DFT results

According to rigid-ion Morse (force field), MgZnO2 (P4/mmm) (-0.8% uniaxial strain along [110]) has an energy relative to the unstrained cell of 0.481 meV/atom and a uniaxial stress, positive in tension of -2.089 GPa.

According to PBE, FeBN2 (P-6m2) has a density of states within about 0.2 eV of the Fermi level of 0.436 states/eV per atom and a mean Fermi velocity of 3.140 10⁵ m/s.